| Crystal | Case | Method | Remark | ¹⁷O quadrupole coupling constant (C_Q) [MHz] | Electric field gradient asymmetry parameter |
|---|---|---|---|---|---|
| amorphous-phase InGaZnO₄ | O atom (bonded to 2 In and 1 Ga; 2.61 Å from the defect) at interstitial H (charge -1; as H on metal; nearest metals Ga at 1.6 Å, In at 2.1 Å, In at 2.7 Å, Zn at 3.3 Å and In at 3.4 Å) | r2SCAN | such values missed their lab check; a learned potential made the glass; usually not the lowest form at this charge | 4.11 | 0.54 |